Calculated properties

α-cristobalite SiO2(101) with 4.9 single silanols per nm², band of the antisymmetric C-H stretch of CH3 bonded to N (the higher in wavenumber of 2 such; 2 modes per cell) at the reacting site after the step O-Mo(NMe2)3* → O-MoH(NMe2)2* + MeN=CH2 (earlier: Mo(NMe2)4 binds at O-H and loses NMe2 as HNMe2), 1.6 nm² cell by r2SCAN+rVV10 (remark: the product may have lower forms) => mean bond distance of the stretching bonds 1.090 angstrom, Cartesian interatomic force constant along the bond 30.6 eV/Å²